DFT results

With DFT (r2SCAN), we obtain for Ca on Hf's site next to Mg on Hf's site in monoclinic HfO2 (P21/c) (remark: Ca_Hf–Mg_Hf(-4) may not be converged) a binding energy (positive if they attract) (Ca_Hf(-2) + Mg_Hf(-2) → Ca_Hf–Mg_Hf(-4)) of -0.65 eV.